Computed values

According to PBEsol on HSE06 geometries, interstitial molybdenum (Mo<sub>i</sub>) in 4H-SiC (4H phase, +2 charge state, spin-1 state, near-Cs symmetry) (remark: the ground state is unsure) has a total carbon spin population of 0.76 electrons, a total molybdenum spin population of 0.91 electrons and a total silicon spin population of 0.33 electrons.